Formula; Symmetry; Case; Method; Remark; Result
gas-phase dissociative ionization e⁻ + RhCp(CO)(OH2) → RhCp(OH2)⁺ + CO + 2 e⁻; -; -; ωB97M-V//ωB97X-D3(BJ); not checked against measurements; Eth (thermochemical, 0 K) 7.74 eV
reaction of adsorbed H2 with adsorbed Br to give adsorbed HBr and adsorbed H on the (100) surface of TiN terminated by both N and Ti; -; -; harmonic transition-state theory on optB88-vdW//rev-vdW-DF2; "the same calculation in rev-vdW-DF2 missed its lab check on barriers; freeing the products takes more than this barrier; a reactant or product has no intact minimum"; "log10 of the site-normalized forward rate constant in s⁻¹ at unit coverages, 200 °C -7.3; log10 of the site-normalized forward rate constant in s⁻¹ at unit coverages, 300 °C -3.9; log10 of the site-normalized forward rate constant in s⁻¹ at unit coverages, 400 °C -1.5"
reactant complex of the gas-phase abstraction Ir(EtCp)(cod) + CH3 → Ir(cyclo[C(CHCH3)CHCHCHCH])(cod) + CH4; -; "doublet; cod: 1,5-cyclooctadiene"; PBE0-D3(BJ)//ωB97X-D3(BJ); not checked against measurements; H_rel (298 K, separated reactants as zero) -4.3 kJ/mol
the gas-phase dissociation AgCl(PMe3) → AgCl + PMe3; -; -; PBE0-D3(BJ)//ωB97X-D3(BJ); not checked against measurements; bond dissociation energy at 0 K 1.93 eV
gas-phase reaction Al(CH3CH(CH3)O)(CH3)2 + Si(OH)(OSiH3)3 → Al(CH3)2(OH) + Si(OSiH3)3(OCH(CH3)2); -; "second reactant: a molecular model of a lone silanol; surface modeled: silica"; collision-limit rate theory on r2SCAN-D4//ωB97X-D3(BJ); "not checked against measurements; no saddle was found, and the real rate may be far lower"; "log10 rate constant (upper bound, cm3 molecule-1 s-1, 100 °C, high-P limit) -10.0; log10 rate constant (upper bound, cm3 molecule-1 s-1, 200 °C, high-P limit) -10.1; log10 rate constant (upper bound, cm3 molecule-1 s-1, 300 °C, high-P limit) -10.1; log10 rate constant (upper bound, cm3 molecule-1 s-1, 400 °C, high-P limit) -10.2"
vanadium on W's site beside a vacancy of Se in free-standing monolayer 2H-WSe2; -; -; r2SCAN+rVV10; such values missed their lab check; "trap level Et − Ev (+1/0) -0.25 eV; trap depth Ec − Et (+1/0) 1.96 eV; vacuum-aligned ε(+1/0) -5.60 eV; trap level Et − Ev (0/-1) 0.49 eV; trap depth Ec − Et (0/-1) 1.21 eV; vacuum-aligned ε(0/-1) -4.86 eV"
hydroxylated monoclinic HfO2(-111), with 2.3 terminal OH and 2.3 bridging OH per nm²; -; "band of the rock of CH3 bonded to Si (mixed with the antisymmetric Si-C stretch of CH3 bonded to Si; the 2nd highest in wavenumber of 3 such; 2 modes per cell) at the reacting site after the step O-H* + SiMe3(NMe2) → O-SiMe3* + HNMe2, 1.3 nm² cell"; GGA-PBEsol; "not checked against measurements; the product may have lower forms"; per-cell infrared absorption intensity for light polarized normal to the surface 2.2 km/mol
a shorted capacitor of polar (Pca21) Hf0.5Zr0.5O2 (001) between Mo(110) electrodes; -; 8 cation planes thick, ordered alloy, bcc Mo strained to fit the film, abrupt single-domain model, polarization counted from cubic fluorite, polarized from bottom to top, with one O vacancy between cation planes 2 and 3 from the bottom, on a site that is threefold in the bulk, one per 79 Å², neutral cell, planes counted from the interface that the polarization points away from; r2SCAN+rVV10; not checked against measurements; "layer-resolved defect-induced band shift vs. EF (cation layer 7) -0.11 eV; layer-resolved defect-induced band shift vs. EF (cation layer 8) -0.02 eV"
H-transfer step from adsorbed CH2C(C)C(C)CHO to the Ru(0001) surface, CH2C(C)C(C)CHO* → CH2C(C)C(C)CO* + H*; -; -; rev-vdW-DF2; not checked against measurements; ΔE_rxn (species adsorbed separately) 0.16 eV
Ge(100)-(2×1):H with one H per dimer atom; -; etch step (*Ge)2(*GeH)GeH + NH3(g) → (*Ge)(*GeH)GeH(NH2) + *GeH (NH3 breaking the Ge-Ge back bond), simulation cell of 1.28 nm²; HSE06-D3(BJ)//r2SCAN+rVV10 with a ωB97M-V cluster correction; r2SCAN+rVV10 missed its lab check on barriers; "intrinsic activation barrier (referenced to the adsorbed reactants) 1.91 eV; TS energy relative to isolated reactants 1.62 eV; Ea,rev 0.66 eV; largest energy rise from any state to a later one on the reaction profile (overall barrier) 1.91 eV"
BPSG dielectric containing three boron and two phosphorus atoms per 14 silicon atoms (represented by Si28B6P4O75); -; one CO molecule, min.-energy site, 1 cell, d(center–nearest atom) = 3.15 Å in pristine glass, min. contact d(C···B) = 2.90 Å; PBE0-D3(BJ) on r2SCAN+rVV10 geometries; "not checked against measurements; the glass is a bond-switching model"; solution energy (relative to the free gas, negative if bound) -0.32 eV
NiAl intermetallic; Pm-3m; substrate-free layer, 0.72 nm thick, parallel to the (100) plane, 5 atomic planes, Al termination on each side, ordered F adsorption on the top surface at 6.1 atoms nm⁻²; r²SCAN; this method missed its lab check on elements' work functions; mean work function φ (upper and lower surfaces) 4.86 eV
Mo(110) at a terrace loading of 0.9 F/nm²; -; etch step *MoOF + *F → MoOF2(g) (the Mo is an adatom, and takes F from the terrace), surface area of 1.12 nm² per cell; transition-state theory on r2SCAN+rVV10; "not checked against measurements; the products lie above the transition state"; "log10 k for crossing the barrier at 25 °C (k in s⁻¹) -1.9; log10 k for crossing the barrier at 250 °C (k in s⁻¹) 4.5; log10 k for crossing the barrier at 600 °C (k in s⁻¹) 8.0"
a-SiO2 (4.1 OH/nm²); -; "reaction O-H* + Hf(MeCp)2Me2 → O-Hf(MeCp)2Me* + CH4 (Hf(MeCp)2Me2 = dimethylbis(methylcyclopentadienyl)hafnium) at a full inhibitor layer of (dimethylamino)trimethylsilane (bound by SiMe3(NMe2) + H* → SiC3H9* + C2H7N; 2.8 per nm²), 1.45 nm² periodic slab, gas held at 10 Pa"; transition-state theory on r2SCAN+rVV10; "not checked against measurements; a spectator ligand has slipped on or left its metal; from a constrained structure, not a true saddle; one patch of a glass that a learned potential made; the slab has a lower form; with estimated vibrations"; log10 of the back-reaction rate constant in s⁻¹ at 250 °C 3.1
amorphous oxide with a metal composition of In:Ga:Zn = 1:1:4; -; Zn atom (bonded to 4 O at 1.90 to 2.07 Å), pristine, quenched model 3; r2SCAN with semicore states; "such values missed their lab check; a learned potential made the glass; the sign means little, as η is near 1"; ⁶⁷Zn quadrupole coupling constant (C_Q) -23.0 MHz
polar orthorhombic (space group No. 29) ZrO2 with Al on 6.25% of cation sites, compensating V_O on 1.56% and uncompensated V_O on 1.56% of O sites; -; zero stress, single Zr30Al2O62 SQS, single domain, axis 1 ∥ long axis, axis 3 ∥ P (fluorite reference); r²SCAN; not checked against measurements; "e33 -1.28 C/m²; e31 -1.63 C/m²; e32 -1.65 C/m²; e15 -0.33 C/m²; e24 0.92 C/m²"
Al on W's site in amorphous Ru46W28N26; -; mean over sites; r²SCAN; "not checked against measurements; a learned potential made the glass; only 2 sites gave a value"; substitution energy relative to bulk Al and bulk W -0.52 eV
gaseous Mo(CO)5(OH2); -; name: aquapentacarbonylmolybdenum; ωB97X-D3(BJ); -; "Hirshfeld partial charge on molybdenum 0.20 e; lowest carbonyl ligand Hirshfeld charge q(CO) -0.15 e; maximum Hirshfeld partial charge among the CO ligands -0.04 e; Hirshfeld charge on the aqua ligand 0.19 e"
amorphous oxide with a metal composition of In:Ga:Zn = 5:1:6; -; "O atom (bonded to 2 In and 1 Zn; 3.16 Å from the defect) at an O vacancy holding one H (charge -1; as H on metal; the missing O was bonded to 1 In, 1 Ga and 2 Zn; nearest metals Zn at 2.0 Å, In at 2.1 Å, Zn at 2.3 Å, Ga at 2.4 Å and Zn at 2.9 Å)"; HSE06 on r2SCAN geometries; "such values missed their lab check; a learned potential made the glass; it may ionize in a larger cell; metals trap two of the electrons, and in HSE06 such forms are almost never as stable as charge +1"; NQCC C_Q for ¹⁷O 4.28 MHz
formation of CH* and an adsorbed nitrogen atom from HCN* on nitrogen-terminated ε-TaN(10-11); -; -; optB88-vdW//rev-vdW-DF2; "the same calculation in rev-vdW-DF2 missed its lab check; the barrier may be too low, as DFT didn't follow the whole path"; "activation energy from the adsorbed reactant 2.00 eV; transition-state energy relative to the gas-phase reactant -1.25 eV"
rutile SnO2; -; B incorporated on the Sn sublattice (BSn); r2SCAN with HSE06 band edges; this method missed its lab check; "maximum stable charge state, q_max 3 e; lowest stable charge state -1 e"
antipolar o-ZrO2 (Pbca) with Ge substituted at 6.25% of the cation sites; -; coherent with the (111) plane of the polar phase at +2% biaxial strain, in its own most stable orientation, one SQS supercell (Zr30Ge2O64); r2SCAN+rVV10; -; "average effective coordination number of Ge 5.2; mean Ge bond length 1.914 Å; average effective coordination number of Zr 6.7; mean Zr bond length 2.159 Å; average effective coordination number of O 3.3; mean O bond length 2.136 Å"
N on O's site in amorphous Ga2O3; -; charge -1, as a nitride ion, with N bonded to Ga at 1.84 Å, Ga at 1.87 Å, Ga at 1.93 Å, Ga at 2.18 Å; r²SCAN; a learned potential made the glass; "highest harmonic frequency from a partial Hessian of the defect atoms only 858 cm^-1; Bader partial charge on that nitrogen -1.64 e"
hydrogenated a-C containing 36 atom % H (C96H54 supercell); -; one He atom, min.-energy site, 1 cell, d(center–nearest atom) = 2.92 Å in pristine glass, min. contact d(He···H) = 2.92 Å; rev-vdW-DF2 on r2SCAN+rVV10 geometries; "not checked against measurements; the glass is a bond-switching model"; solution energy (relative to the free gas, negative if bound) -0.07 eV
Al(CH3)ClI_ads → Al(CH3)Cl_ads + I_ads on aluminum-terminated theta-phase CuAl2(001); -; -; rev-vdW-DF2; -; "length of the breaking Al-I bond in the transition state 3.62 Å; rigid-slab imaginary frequency at the first-order saddle point, given as a positive number 25 cm^-1; net atomic Bader charges summed over the adsorbate in the transition state -1.23 e; ΔE_ZPE‡ for the forward reaction -0.02 eV"
an isolated pair of neutral Cu and Nb atoms; -; lowest electronic state found, relative to the separate atoms; scalar-relativistic PBE0; not checked against measurements; E_int at R = 2.2 Å -1.274 eV
low-density amorphous structure of InGaZnO4 at 5.53 grams per cubic centimetre; -; "O atom (bonded to 1 Ga and 2 Zn; 3.63 Å from the defect) at interstitial H (charge +1; as a hydroxyl; nearest metals In at 2.5 Å, Zn at 2.6 Å, Zn at 2.8 Å, Ga at 2.9 Å and Zn at 3.2 Å)"; LAK on r2SCAN geometries; "such values missed their lab check; a learned potential made the glass"; NQCC C_Q for ¹⁷O 4.94 MHz
wurtzite-type GaN with magnesium substituted on 37.5% and tungsten on 12.5% of the cation sites; -; unstressed, disorder represented by a single Ga24Mg18W6N48 quasirandom cell; HSE; this method missed its lab check; computed Eg (counting any defect levels) 1.17 eV
Si0.5Ge0.5(100)-(2×1) with its dimer atoms each bearing one Cl; -; etch step Cl2(g) → Cl (held as an anion, near the surface but with no covalent bond to it) + Cl (on the site's own Si and its neighbour Ge), with the surface's Si-Ge parted (the first reaction of Cl2 near the Si-Ge back bond of (*Ge)(*GeCl)(*Si)SiCl), surface area of 1.22 nm² per cell; transition-state theory on r2SCAN+rVV10; "this method missed its lab check on barriers; another bond may react more easily; one random arrangement of the alloy"; "lg(r/s⁻¹) per free surface site at 25 °C, starting from the gas at a pressure of 1 Torr -3.8; lg(r/s⁻¹) per free surface site at 250 °C, starting from the gas at a pressure of 1 Torr -1.1; lg(r/s⁻¹) per free surface site at 600 °C, starting from the gas at a pressure of 1 Torr 0.5; log10 of the surface reaction rate constant in s⁻¹ at 25 °C, from the adsorbed state 2.9; log10 of the surface reaction rate constant in s⁻¹ at 250 °C, from the adsorbed state 6.7"
the gas-phase dissociative ionization e⁻ + YMeCl2 → YCl2⁺ + CH3 + 2 e⁻; -; -; CCSD(T)//ωB97X-D3(BJ); not checked against measurements; Eth (thermochemical, 0 K) 9.53 eV
substitutional Cl on the O site in amorphous Ga-Zn-O (Ga:Zn = 1:5); -; in place of an O atom that had two Ga neighbors at 1.80 and 1.82 Å and one Zn neighbor at 1.96 Å; DD-PBE0; "a learned potential made the glass; not checked against measurements; one site in one model; the ion has left its site, so it's more like an interstitial near a neutral vacancy; includes a lasting rearrangement of the glass"; trap depth Ec − Et (+1/-1) 0.62 eV
amorphous oxide with a metal composition of In:Ga:Zn = 2:2:1; -; O atom (bonded to 3 In at 2.01 to 2.13 Å), pristine, quenched model 1; LAK on r2SCAN geometries; "such values missed their lab check; a learned potential made the glass"; NQCC C_Q for ¹⁷O 4.25 MHz